Compound	Case	Theory	Remark	r(O-Si) [Å]	H···acceptor distance of the hydrogen bond accepted from O [Å]	H···acceptor distance of the hydrogen bond accepted from N [Å]
OH-terminated amorphous SiO2 (4.1 OH nm⁻²)	surface O atom (bonded to Si; accepting an H bond from N, accepting an H bond from O; 0.4 Å below the adsorbate-free surface's top heavy atom) beside reacted SiMe3(NEt2) (turned into C7H20NSi (with H from the slab, with no bond to the surface)), coverage 0.69 per nm²	r2SCAN+rVV10	one small patch, and a learned potential made the glass; the surface is metastable, as it has a lower form; other products may be lower	1.58	1.65	1.44